TiPtBa2O6 in Fm-3m by r²SCAN → avg. Bader vol. (Ba) 20.3 Å³, avg. Bader vol. (Pt) 12.0 Å³, avg. Bader vol. (Ti) 7.0 Å³, avg. Bader vol. (O) 11.5 Å³